Simulation summary

Within r²SCAN, Nb2MoCr (Imma) is found to have a molybdenum electric field gradient (Vzz) of 2.84 ×10²¹ V/m², a molybdenum electric field gradient (EFG) asymmetry parameter of 0.43, a magnitude of the Mo quadrupole coupling constant of 1.51 MHz, a highest Mo NQR frequency of 0.439 MHz, a chromium electric field gradient (Vzz) of -0.36 ×10²¹ V/m² and a chromium electric field gradient (EFG) asymmetry parameter of 0.12.
Hf2FeZn (P4/mmm) was studied in r²SCAN, where its zinc electric field gradient (Vzz) equals -0.06 ×10²¹ V/m², its zinc electric field gradient (EFG) asymmetry parameter equals 0.00, its magnitude of the Zn quadrupole coupling constant equals 0.172 MHz and its highest Zn NQR frequency equals 0.052 MHz.
Within r2SCAN+rVV10, C₁₀H₉ClCuN₂O₅ (C2/m, no. 12) is found to have a nitrogen electric field gradient (Vzz) of -5.72 ×10²¹ V/m², a nitrogen electric field gradient (EFG) asymmetry parameter of 0.00, a magnitude of the N quadrupole coupling constant of 2.83 MHz, a highest N NQR frequency of 2.12 MHz, a copper electric field gradient (Vzz) of -5.49 ×10²¹ V/m² and a copper electric field gradient (EFG) asymmetry parameter of 0.06.
Within r²SCAN, Sn₂PtRuNb₂ (I4̄2d, no. 122) is found to have a niobium electric field gradient (Vzz) of -1.94 ×10²¹ V/m², a niobium electric field gradient (EFG) asymmetry parameter of 0.80, a magnitude of the Nb quadrupole coupling constant of 15.0 MHz, a highest Nb NQR frequency of 2.37 MHz, a ruthenium electric field gradient (Vzz) of 1.10 ×10²¹ V/m² and a ruthenium electric field gradient (EFG) asymmetry parameter of 0.00.
AcLiAsH (P4/nmm, no. 129) was studied in r²SCAN, where its lithium electric field gradient (Vzz) equals -0.005 ×10²¹ V/m², its lithium electric field gradient (EFG) asymmetry parameter equals 0.00, its magnitude of the Li quadrupole coupling constant equals 0.0053 MHz, its highest Li NQR frequency equals 0.0026 MHz, its actinium electric field gradient (Vzz) equals 23.0 ×10²¹ V/m² and its actinium electric field gradient (EFG) asymmetry parameter equals 0.00.
Cu₅Mg (Cmmm, no. 65) was studied in r²SCAN, where its magnesium electric field gradient (Vzz) equals 0.23 ×10²¹ V/m², its magnesium electric field gradient (EFG) asymmetry parameter equals 0.34, its magnitude of the Mg quadrupole coupling constant equals 1.09 MHz and its highest Mg NQR frequency equals 0.321 MHz.
Ga₄Ru₄Y₃ (I4̄3m, no. 217) was studied in r²SCAN, where its gallium electric field gradient (Vzz) equals -8.39 ×10²¹ V/m², its gallium electric field gradient (EFG) asymmetry parameter equals 0.00, its magnitude of the Ga quadrupole coupling constant equals 34.7 MHz and its highest Ga NQR frequency equals 17.3 MHz.
SnInZnSc (Pmmm, no. 47) was studied in r²SCAN, where its tin electric field gradient (Vzz) equals 19.7 ×10²¹ V/m² and its tin electric field gradient (EFG) asymmetry parameter equals 0.19.